First-principles data

We ran optPBE-vdW on Nb1 S1 Se2 Sn2 Te3 (space group #8) and found that its V/N is 30.5 Å³/atom.
When the hafnium sulfide Hf2S (space group #194) (-2.4% strain applied along the [1-100] axis) is calculated with HSE06 (remark: doubtful), the mean density of states in a window of roughly ±0.2 eV centred on EF is 0.353 states/eV per atom.